[vdW-DF3-opt2] BiIn₂SbS₂ (Cm), -3% [010] uniaxial strain: calculated Eg = 0.7 eV
[GLLB-SC] ordered Mg₀.₂₅Zn₀.₇₅S₀.₇₅Se₀.₂₅ (P3m1): calculated Eg = 2.9 eV
[HISS+SOC] In₇PAs₆ (R3m), at p = 8 GPa: calculated Eg = 1.4 eV
[HSE06] Mg₃GeSe₄ (I4̄2m): calculated Eg = 1.8 eV